fluorinated monoclinic HfO2(001) surface with 7.6 bridging F atoms per nm², C atom (in C4F5; bonded to 2 C and F) of reacted hexafluorobutadiene (split into C4F5 (on Hf and O) and F (on Hf)), adsorbate coverage of 0.95 per nm²; r²SCAN+rVV10 (remark: one of several forms of this termination; the surface is metastable, as it has a lower form; other products may be lower); min. C-C bond distance: 1.33 Å; max. C-C bond distance: 1.43 Å; C–F bond length: 1.40 Å; vertical offset Δz from the highest non-H atom of the pre-adsorption surface: 1.6 Å
clean Ir(111), C atom (in C7H9Ru; bonded to 3 C and Ru) of the adsorbed product of the step Ru(EtCp)2 → Ru(EtCp)* + EtCp*, adsorbate coverage of 0.98 per nm²; r²SCAN+rVV10 (remark: the product may have lower forms); min. C-C bond distance: 1.42 Å; max. C-C bond distance: 1.49 Å; C–Ru bond length: 2.29 Å; vertical offset Δz from the highest non-H atom of the pre-adsorption surface: 3.7 Å
clean W(110), C atom (in C5H4; bonded to 2 C, and to 2 W of the surface) of the adsorbed product of the step C5H5* → C5H4* + H* (earlier: Cp is adsorbed alone), adsorbate coverage of 0.88 per nm²; r²SCAN+rVV10 (remark: the product may have lower forms); min. C-C bond distance: 1.44 Å; max. C-C bond distance: 1.45 Å; min. C-W bond length (to surface): 2.17 Å; longest C–W(surf) bond length: 2.37 Å; vertical offset Δz from the highest non-H atom of the pre-adsorption surface: 1.8 Å